* YSc2GaN4 in P1, P1 order with 54% unlike pairs: TM (remark: doubtful: it includes the strain energy of another functional's geometry) relative energy vs. the Cm ordering with 54% heteroatomic pairs 14.50 meV/atom
* Au5In2Sn2 in P-3m1, no. 164, under 1 GPa: DFT-PBEsol V/N 21.0 A^3/atom